## Hf3InC2 [P63/mmc]
r2SCAN results
density of states at the Fermi energy including spin-orbit interaction: 0.24 per eV per atom

## C₁₂H₁₂CuN₁₂ [No. 15]
r2SCAN+rVV10 shifted to the HSE06 gap results
calculated optical absorption onset relative to Eg: 0.01 eV
threshold energy for direct absorption of 10 per micrometer: 3.32 eV
direct absorption coefficient at 589 nm: 0.00 per μm
limiting efficiency of a 0.5-micrometre-thick solar cell based on the direct absorption spectrum: 5.0 %

## Ta₃NbW₂ [No. 123]
r2SCAN results
calculated bandgap: 0.00 eV

## NbAl [No. 11]
r2SCAN results
worst-axis resistivity scaling figure of merit ρ0 × λ: 19.3 ×10⁻¹⁶ Ω m²

## Pd₄Au₃Zn₂ [No. 12]
r2SCAN results
remark: metallic, and in good metals electrons carry most of the heat
K/μ: 5.03
longitudinal wave speed cL: 3.85 km/s
transverse wave speed cT: 1.53 km/s
Debye velocity: 1.73 km/s
Debye temp.: 207 K
lower limit of lattice thermal conductivity: 0.62 W m⁻¹ K⁻¹

## ScZr₅ [No. 189]
r2SCAN results
compression modulus: 88 GPa

## K2TlScF6 [R-3]
r2SCAN results
Vzz(K): 1.70 ×10²¹ V/m²
potassium electric field gradient (EFG) asymmetry parameter: 0.00
magnitude of the K quadrupole coupling constant: 2.47 MHz
highest nuclear quadrupole resonance frequency of potassium: 1.24 MHz
Vzz(Tl): 6.49 ×10²¹ V/m²
thallium electric field gradient (EFG) asymmetry parameter: 0.00

## Cs₃PtO₂ [No. 58]
r2SCAN+rVV10 results
Pt spin moment magnitude (with SOC): 0.32 μB
O spin moment magnitude (with SOC): 0.17 μB

## NiAl [No. 148]
r2SCAN results
DOS at the Fermi level: 0.28 per eV per atom

## HgZn₃Te₄ [No. 31]
r2SCAN+rVV10 results
per-atom electron population of the occupied Te(5p) states: 5.0
Te 5p-band center vs. VBM (occupied states): -2.53 eV

## Tl2U3Se6 [C2/m]
r2SCAN+rVV10 results
U spin moment magnitude (with SOC): 2.29 μB

## HfS₃ [No. 11]
r2SCAN+rVV10 results
band-gap shift per unit pressure: -28.9 meV/GPa
calculated change in band gap per unit volumetric strain: 1.14 eV
bulk modulus B: 39.5 GPa